Calculated properties

The etch step (*N)2(*NH)Si(OH) + HCl(g) → (*N)(*NH)SiCl(OH) + *NH (HCl breaking the Si-N back bond (to *N)) on β-Si3N4(0001) surface with 6.0 OH groups and 6.0 NH groups per nm² (1.50 nm² cell) was studied in r2SCAN+rVV10 (remark: not checked against measurements; the surface is metastable, as it has a lower form), where its adsorption energy before reaction (negative if bound) equals -0.36 eV and its reaction energy (from the separated reactants to the product) equals 0.40 eV. Within PBEsol on r2SCAN+rVV10 geometries, perovskite SrTiO3 with 1 Ti for Sr and 1 Sr vacancy in 4 formula units (lowest arrangement found, stress-free, space group P1, pseudocubic axes a ≤ b ≤ c) (remark: this method missed its lab check) is found to have an optical permittivity along a of 5.48, an optical permittivity along b of 5.37 and an optical permittivity along c of 4.99. Within r2SCAN+rVV10, an m-HfO2 (001) slab in vacuum (P21/c, 6 cation layers) (with 1 NH3 taken up on each face per 26 Å² cell) (remark: not checked against measurements; sensitive to the arrangement of H) is found to have a mean bond length of OH bound to 2 cations (at the face with the lower vacuum level) of 2.16 Å and a mean Bader charge of OH bound to 2 cations (at the face with the lower vacuum level) of -0.69 e. Within r2SCAN + T-matrix and Boltzmann transport, Ba_Si in 4H-carborundum (P63mc) (4H polytype, quasi-cubic (k) Si site, charge -2, no free-carrier scattering, 1e20 defects/cm³) (remark: this method missed its lab check on dopants that give free carriers; the defect's scattering is probably a little low) is found to have a mean phonon-defect scattering rate (2 THz) of 5.5 ns⁻¹, a mean phonon-defect scattering rate (3 THz) of 800 ns⁻¹, a mean phonon-defect scattering rate (4 THz) of 160 ns⁻¹, a mean phonon-defect scattering rate (6 THz) of 66 ns⁻¹, a mean phonon-defect scattering rate (8 THz) of 130 ns⁻¹ and a mean phonon-defect scattering rate (12 THz) of 130 ns⁻¹. the twin boundary on (31-43) in hcp Ru was studied in r²SCAN (remark: not checked against measurements), where its work of separation equals 4.78 J/m². the aqueous equilibrium [CdF2(H2O)4] ⇌ [CdF2(OH)(H2O)]⁻ + 2 H2O + H⁺ was studied in PBE0-D3(BJ)/SMD//B3LYP-D4 with no outer waters and a literature proton hydration energy (remark: the same calculation in ωB97M-V/SMD missed its lab check; the method's mean absolute error on like measurements is 4.1 log units), where its pKa at 25 °C equals 11.0. Within r2SCAN+rVV10, the etch step F(g) → F (on its neighbour Si), with the surface's Si-Si parted (the first reaction of F• near the Si-Si back bond of (*Si)2SiF2; once the site has reacted with 1 F2) on Si(100) 2×1 with both atoms of every dimer bearing one F (1.18 nm² cell) is found to have a length of the new Si-F bond in the product of 1.65 Å. the [TaCl(OH)4(H2O)] species in an aqueous medium (octahedral, singlet) was studied in ωB97M-V/SMD//B3LYP-D4 with no outer waters, where its intrinsic atomic orbital charge on Ta equals 1.91 e, its intrinsic atomic orbital charge on the Cl ligand equals -0.60 e, its mean intrinsic atomic orbital charge per hydroxide ligand equals -0.38 e, its intrinsic atomic orbital charge on the water ligand equals 0.19 e and its intrinsic atomic orbital charge on the most positive H equals 0.443 e. Within HSE06-D3(BJ)//r2SCAN+rVV10, (cyclopentadienyl)trimethoxohafnium adsorbed on a full inhibitor layer of acetic acid (bound by AcOH + OH* → C2H3O2* + H2O; 3.4 per nm²) on amorphous SiO2 with 4.1 OH per nm² (1.45 nm² cell) (remark: not checked against measurements; one patch of a glass that a learned potential made; the slab has a lower form) is found to have a molecular adsorption energy (negative if bound) of -0.75 eV. Within HSE06, N_i in β-gallia (net spin 1 μB at charge +4 and 0 μB at charge +3) (remark: the same atoms are lower as another defect; the host also self-traps holes; from an extrapolated curve; such barriers missed their lab check, and real ones can be far lower) is found to have a Marcus capture barrier (hole capture at charge +3) of 0.27 eV. Within transition-state theory on ωB97M-V//PBE0-D3(BJ), the gas-phase reaction Pd(dmap)2 + H2O → Pd(OH)(dmap) + Hdmap (dmap: 1-dimethylamino-2-propoxo) (remark: not checked against measurements; the saddle lies below the separated products; the barrier from the reactants' complex may be much higher) is found to have a log10 of the rate per molecule in s⁻¹ under 100 Pa of the co-reactant (200 °C) of -8.2, a log10 of the rate per molecule in s⁻¹ under 100 Pa of the co-reactant (300 °C) of -5.0 and a log10 of the rate per molecule in s⁻¹ under 100 Pa of the co-reactant (400 °C) of -2.7. Within HSE06 on r2SCAN geometries, an O atom (bonded to 1 In, 1 Ga and 1 Zn at 1.80 to 2.06 Å) in amorphous InGaZnO4 of low density (5.24 g/cm³) (defect-free, quenched sample 4) (remark: such values missed their lab check; a learned potential made the glass) is found to have a quadrupole coupling C_Q of ¹⁷O of 5.25 MHz. Within rev-vdW-DF2, the surface reaction NH(ads) → H(ads) + N(ads) on W(110) is found to have a N-H distance in the transition state (breaking bond) of 1.36 Å, a magnitude of the transition state's imaginary frequency (rigid slab) of 1436 cm-1, a net Bader charge on the adsorbate in the transition state of -1.21 e and a zero-point correction to the forward barrier of -0.18 eV. Within HSE06, S on Si's site in zinc-blende SiGe (F-43m) (an ordered alloy, net spin 1 μB at charge +1 and 0 μB at charge 0) is found to have a transition level above valence band (+1/0) of 0.78 eV and a transition level below conduction band (+1/0) of 0.31 eV. O atom loss from gaseous AsOF2 to form AsF2 was studied in r2SCAN-D4//ωB97X-D3(BJ) (remark: not checked against measurements), where its bond dissociation energy at 0 K equals 3.61 eV. the aqueous equilibrium C6H20N4²⁺ ⇌ C6H19N4⁺ + H⁺ (ligand, in any protonation state: triethylenetetramine) was studied in PBE0-D3(BJ)/SMD//B3LYP-D4 with 12 explicit outer waters (remark: the method's mean absolute error on like measurements is 1.6 log units), where its pKa at 25 °C equals 6.2. Within DD-r2SCAN + one-dimensional multiphonon theory with HSE06 coupling, a vacancy of P in zinc-blende InP (F-43m) (net spin 0 μB at charge +1 and 1 μB at charge 0) (remark: one charge is never the lowest (negative U); other routes probably dominate; such values missed their lab check badly, and real capture can be far faster) is found to have a direct multiphonon capture cross-section at 300 K (electron capture at charge +1) of 1.9e-14 cm². the gas-phase reaction CFCl3 → CCl3 + F was studied in ωB97M-V//PBE0-D3(BJ), where its bond dissociation enthalpy at 298 K equals 441.9 kJ/mol, its Gibbs energy of reaction at 298 K and 1 bar equals 397 kJ/mol, its Gibbs energy of reaction at 500 K and 1 bar equals 366 kJ/mol and its Gibbs energy of reaction at 700 K and 1 bar equals 335 kJ/mol. Within r²SCAN, antipolar orthorhombic (Pbca) HfO2 with Ce on 6.25% of the cation sites (clamped to the polar phase's (001) plane at -1% biaxial strain, in its own lowest orientation, one quasi-random Hf30Ce2O64 cell) (remark: not checked against measurements) is found to have a shortest edge of the pseudocubic cell of 5.007 Å, a middle edge of the pseudocubic cell of 5.113 Å and a longest edge of the pseudocubic cell of 5.216 Å. the S atom at the Σ3 twist boundary on the (110) plane of bcc Mo (one solute atom per 0.84 nm²) was studied in RPBE (remark: the same calculation in r2SCAN missed its lab check), where its segregation energy from a substitutional site in bulk Mo (negative if bound) (most stable site) equals -0.52 eV. Within rev-vdW-DF2, CHCHC* on Co(0001) (remark: this method missed its lab check) is found to have a formation energy (against CH4(g) and H2(g)) of 3.45 eV. perovskite SrTiO3 ((001) film clamped to the lattice of SrRuO3, space group Cc, pseudocubic axes a ≤ b, single domain at 0 K and fixed strain) was studied in r2SCAN+rVV10 with PBEsol's Born charges and ε∞ (remark: this method missed its lab check; a very soft mode makes the permittivity uncertain normal to the film; functionals disagree over twofold along one direction; functionals disagree on how polar it is; the cell is polar, so this may be a frozen ferroelectric's response; its symmetry isn't settled; omits the quantum motion that keeps real SrTiO3 non-polar), where its lower bound on the mean static permittivity equals 320, its static permittivity normal to the film equals 740, its lower bound on the static permittivity along a equals 230, its lower bound on the static permittivity along b equals 210 and its static permittivity along c equals 740. Within HISS, V_O near the orthorhombic Hf0.5Zr0.5O2(100)/amorphous SiO2 interface (0.7 Å into the amorphous SiO2 from interface 2, at a site bonded to 1 Hf + 1 Si, Fermi level at the VBM of orthorhombic Hf0.5Zr0.5O2, against O2 molecules) (remark: one site in one model; includes a wider rearrangement of the stack; not checked against measurements) is found to have a formation energy (charge 0) of 4.62 eV. Within PBE0-D3(BJ), gaseous ReF3 is found to have an energy of the quintet relative to the triplet of 9.2 kJ/mol and an energy of the broken-symmetry singlet relative to the triplet of 37.0 kJ/mol.